First-principles data

Task: estimate the DD-RSH-CAM result for an Al substitutional on Zn in ordered Cd0.125Zn0.875Se [F-43m] (site 24g at 0.0 0.25 0.25) (remark: further charges may be stable).
Answer: donor level (+/0) above Ev 2.81 eV and donor ionization energy (+/0) 0.02 eV

Task: estimate the r²SCAN with HSE06 band edges result for a Mn substitutional on Ga in ordered Ga0.25Al1.75O3 [R-3].
Answer: FWHM at room temperature of the luminescence from electron capture by a centre of charge +1 0.85 eV